crystal & space group & theory & result \\
\hline
orthorhombic La3Ni2Pd2Ge4 & Immm, orthorhombic & DFT (r2SCAN) & free-carrier plasma energy without interband screening 3.29 eV; smallest principal value of unscreened ħω_p 2.45 eV; lowest plasmon excitation energy 13.21 eV; percentage of solar radiation absorbed by an opaque slab 48 %; daylight transmittance of a 10 nm film 39 %; width of the hyperbolic region 0.00 eV \\
tetragonal SrPd2InSn & P4/nmm, tetragonal & DFT (r2SCAN) & free-carrier plasma energy without interband screening 5.04 eV; smallest principal value of unscreened ħω_p 4.40 eV; lowest plasmon excitation energy 11.08 eV; plasmonic quality factor −ε1/ε2 at 633 nm 1.3; percentage of solar radiation absorbed by an opaque slab 30 %; daylight transmittance of a 10 nm film 47 % \\
rhombohedral Mg4Ni5Sn6 & R3m, rhombohedral & DFT (r2SCAN) & free-carrier plasma energy without interband screening 5.93 eV; smallest principal value of unscreened ħω_p 5.32 eV; lowest plasmon excitation energy 14.42 eV; plasmonic quality factor −ε1/ε2 at 633 nm 0.25; percentage of solar radiation absorbed by an opaque slab 34 %; daylight transmittance of a 10 nm film 33 % \\
orthorhombic MoIr3 & Pmmn, orthorhombic & DFT (r2SCAN) & free-carrier plasma energy without interband screening 4.77 eV; smallest principal value of unscreened ħω_p 4.63 eV; percentage of solar radiation absorbed by an opaque slab 35 %; daylight transmittance of a 10 nm film 9 %; width of the hyperbolic region 0.00 eV; average interband contribution to Im(ε) in the 800–2500 nm range 51 \\